First-principles data

We ran r2SCAN+rVV10 on Ti2VTe4 (C2/m, no. 12) and found that its total DOS at the Fermi energy calculated with SOC is 0.21 per eV per atom.

We ran r²SCAN on Mn2Ta9S6 (P-62m, no. 189) and found that its formation enthalpy is -0.76 eV atom⁻¹.

When RbPdF4 (C2/c, no. 15) is calculated with r²SCAN, the magnetic moment per atom is 0.00 Bohr magnetons per atom.

We ran r²SCAN on Sr2MnPt3Sn4 (P-4m2) and found that its formation enthalpy is -0.74 eV atom⁻¹.

We ran r2SCAN+rVV10 on CuGaSnSe4 (I-4, no. 82) and found that its hole eff. mass (ab plane) is 0.83 m_e and its effective mass of holes in the c direction is 0.85 m_e.

We ran r²SCAN on AuRhSe4 (P2/m, no. 10) and found that its G-modulus is 35.1 GPa, its elastic modulus is 85.7 GPa, its Poisson ratio (ν) is 0.22, its ρ is 7.72 g/cm^3, its bulk modulus B is 46.5 GPa and its universal elastic anisotropy index is 0.98.

We ran r²SCAN on V4MoMn5 (P4/mmm, no. 123) and found that its G-modulus is 72.7 GPa, its elastic modulus is 174 GPa, its Poisson ratio (ν) is 0.20, its ρ is 7.14 g/cm^3, its bulk modulus B is 96.5 GPa and its universal elastic anisotropy index is 0.08.

We ran r²SCAN on HfPd5 (Cmmm, no. 65) and found that its Hf–Pd nearest-neighbor distance is 2.77 Å and its closest Pd–Pd contact distance is 2.77 Å.

We ran r2SCAN + SOC on Nb3Sb3O13 (Cm, no. 8) and found that its valence-band spin splitting is 0.00 meV, its valence-band spin-splitting strength α_v is 0.10 eV Å, its CB spin splitting is 18 meV and its spin-splitting coefficient α for conduction electrons is 0.14 eV Å.

When Cs2Sc2TiSe6 (C2/m) is calculated with r2SCAN+rVV10, the hole mass along the a-axis is 0.33 m_e, the m_h* along b is 0.33 m_e and the effective hole mass along the ab-plane normal is 26 m_e.

We ran r²SCAN on ZrRuPtZn (F-43m, no. 216) and found that its mean net atomic charge of Zr from Bader analysis is 1.75 e, its mean net atomic charge of Ru from Bader analysis is -0.71 e, its mean net atomic charge of Pt from Bader analysis is -1.38 e and its mean net atomic charge of Zn from Bader analysis is 0.35 e.

When ZrAl (P4/mmm) is calculated with r²SCAN, the unscreened Drude plasma frequency ħω_p is 5.45 eV, the minimum principal-axis bare plasma energy ħω_p,min is 4.76 eV, the first (lowest) plasmon energy is 16.27 eV, the solar absorptance α_s (opaque) is 44 %, the T_vis of a 10 nm film is 28 % and the hyperbolic spectral bandwidth Δ(ħω) is 0.00 eV.

We ran r2SCAN+rVV10 on C8H12N12 (P21/c, no. 14) and found that its electron effective mass is 8.60 m_e.

When Cs4Pr6OsI13 (C2/m) is calculated with r2SCAN+rVV10 shifted to the HSE06 gap, the n_b(589 nm) is 2.43, the refractive index for 589 nm light polarised at an angle of 6° to the a-axis is 2.43 and the index of refraction at 589 nm almost perpendicular to the ab-plane is 2.54.

We ran r²SCAN on Ba7Ca2 (P-31m, no. 162) and found that its calculated VBM–CBM gap is 0.00 eV.

We ran r2SCAN+rVV10 on Ce6SbS12 (R-3, no. 148) and found that its average volume per atom is 25.6 A^3/atom.